r2SCAN on r2SCAN+rVV10 geometries run on dried amorphous SiO₂ substrate with exposed, strained silicon sites and 1.4 × 10¹⁴ free OH groups per cm², C atom (in C6H16NSi; bonded to 3 H and C; one of 4 alike) of reacted SiH3(NiPr2) (split into C6H16NSi (on O) and H (on Si)), coverage 0.69 × 10¹⁴ cm⁻² (remark: one small patch, and a learned potential made the glass; the surface is metastable, as it has a lower form; other products may be lower) finished: ground-state QTAIM charge of C = -0.04 e, Bader charge on C in the core-hole state, including the charge of the hole = -1.11 e, gain in QTAIM electron population of the adsorbate due to the core hole (exaggerates the charge transfer) = 0.06, difference between the highest and lowest initial-state C 1s shifts of like atoms = 0.24 eV